Calculated properties

compound & space group & system & theory & result \\
\hline
V$_{8}$W & No. 139 & vanadium-site Cr (14-fold site), 1 in 24 & r2SCAN+rVV10 & ΔE$_{sub}$ 0.2 eV \\
Sr$_{2}$Sn$_{2}$Bi (110) & No. 65 & 4.4 Å film & GGA-PBEsol & near-Fermi-level density of states (DOS, window half-width ≈ 0.2 eV) 1.133 states/eV per atom \\
MgZn$_{2}$F$_{6}$ (10$\bar{1}$0) & No. 162 & 17.7 Å film & HSE & IP 9.3 eV \\
Nb$_{5}$Pt & No. 65 & - & MACE-MPA-0 (machine-learned potential) & E$_{f}$ -0.3 eV/atom \\